With VASP (LAK), we obtain for the cation-first Ga₃InAs₄/GaAs interface with GaAs under +0.7% strain (remark: positive if it keeps its carrier in the second material) a conduction-band offset ΔE_c of -0.216 eV.
With our DFT code (PBE), we obtain for the anion-first AlIn₃P₃As-on-AlGa₃As₂Sb₂ heterojunction at a strain of −0.5% (remark: positive if it keeps its carrier in the second material) a conduction-band offset ΔE_c of 0.189 eV.